Computed values

DFT-r2SCAN gives an O atom (bonded to 1 In and 4 Zn; 3.12 Å from the defect) at an O vacancy holding one H (charge -1; as H on metal; the missing O was bonded to 1 In, 1 Ga and 2 Zn; nearest metals Zn at 1.6 Å, In at 1.6 Å, Zn at 2.1 Å, Zn at 2.4 Å and Ga at 2.9 Å) in non-crystalline In–Ga–Zn oxide with [In]:[Ga]:[Zn] = 1:1:4 (remark: not checked against measurements; a learned potential made the glass; it may ionize in a larger cell; metals trap two of the electrons, and in HSE06 such forms are almost never as stable as charge +1; without the cell's charged background, about 0.2 eV higher per unit of positive charge; with the core hole its sign may differ) an initial-state O 1s core-level shift (CLS) from the mean O binding energy in the defect-free film of 0.11 eV and an initial-state ΔBE(O 1s) vs. the same atom without the defect of 0.02 eV.